Computed values

1. one Ni atom on unsupported monolayer h-BN with a hole formed by removing one N and its three neighbours, its 6 rim atoms each bonded to one H, where it lands: r2SCAN+rVV10 (remark: this method missed its lab check) distance from the sheet's mid-plane 1.58 Å
2. one Mo atom adsorbed on 6% biaxially tensile-strained free-standing pristine monolayer 1H-WSe2, at the transition state for passing through: r2SCAN+rVV10 distance from the sheet's mid-plane 2.72 Å, Bader charge of Mo 0.71 e, Hirshfeld moment of Mo 3.31 μB, net spin moment 4 μB, shortest Mo-Se distance 2.45 Å, shortest Mo-W distance 2.76 Å
3. one In atom on free-standing pristine monolayer 1T-HfS2, at the transition state for passing through: r2SCAN+rVV10 distance from the sheet's mid-plane 0.57 Å, Bader charge of In 0.43 e, Hirshfeld moment of In 0.21 μB, net spin moment 1 μB, shortest In-S distance 2.54 Å, shortest In-Hf distance 2.69 Å
4. one Y atom on suspended single-layer 1H-WS2 with two adjacent S2 double vacancies, each an empty column, at the transition state for passing through: r2SCAN+rVV10 distance from the sheet's mid-plane 0.66 Å, Bader charge of Y 1.67 e, Hirshfeld moment of Y 0.04 μB, net spin moment 1 μB, shortest Y-S distance 2.71 Å, shortest Y-W distance 2.76 Å